Computed values

* Hf3Si3N8 [P-6]: PET-OMAD-S (machine-learned potential) minimum optical phonon frequency ω_min at the Γ point (imaginary modes negative) -30.08 cm^-1
* tetragonal zirconium oxide, [001] axis strained uniaxially by -1.2%: RPBE minimum optical phonon frequency ω_min at the Γ point (imaginary modes negative) 53.54 cm^-1
* Sc3AlN4 [I4/mmm], (001) biaxial strain, ε = +1%: r2SCAN minimum optical phonon frequency ω_min at the Γ point (imaginary modes negative) -149.5 cm^-1
* In2GaAlO6 [P-6m2]: PBE minimum optical phonon frequency ω_min at the Γ point (imaginary modes negative) 86.10 cm^-1
* BiTe [Fm-3m], +1.5% biaxial strain in the (110) plane: GFN1-xTB (tight binding) minimum optical phonon frequency ω_min at the Γ point (imaginary modes negative) 151.9 cm^-1
* WMoO6 [Imma]: MACE-MPA-0 (machine-learned potential) minimum optical phonon frequency ω_min at the Γ point (imaginary modes negative) -195.8 cm^-1
* rutile titania: LDA minimum optical phonon frequency ω_min at the Γ point (imaginary modes negative) 94.70 cm^-1
* PtAsF, isolated sheet, +1.5% in-plane uniaxial strain perpendicular to the shortest lattice vector: PBEsol minimum optical phonon frequency ω_min at the Γ point (imaginary modes negative) 174.7 cm^-1
* Mg3SSe2 [I-4m2]: r2SCAN minimum optical phonon frequency ω_min at the Γ point (imaginary modes negative) 78.63 cm^-1
* 3R-molybdenum(IV) sulfide: optB88-vdW minimum optical phonon frequency ω_min at the Γ point (imaginary modes negative) 274.4 cm^-1
* PtAg3 [Pm-3m], +2.25% biaxial strain in the (001) plane: EAM (force field) minimum optical phonon frequency ω_min at the Γ point (imaginary modes negative) 87.71 cm^-1
* GaAlCO [P3m1], [0001] axis strained uniaxially by +1.2%: PBEsol minimum optical phonon frequency ω_min at the Γ point (imaginary modes negative) 152.3 cm^-1